Simulation summary

1. OH-terminated amorphous HfO2 (6.7 OH nm⁻²), reaction O-H* + Y(MeCp)3 → O-Y(MeCp)2* + MeCpH (Y(MeCp)3 = tris(methylcyclopentadienyl)yttrium) at a full inhibitor layer of butanethiol (bound by BuSH + OH* → C4H9S* + H2O; 3.3 per nm²), 1.19 nm² surface unit cell: r²SCAN+rVV10 (remark: not checked against measurements; a spectator ligand has slipped on or left its metal; a surface atom is drawn up, over an unknown barrier; one patch of a glass that a learned potential made) reaction energy from the separated reactants to the adsorbed products 0.83 eV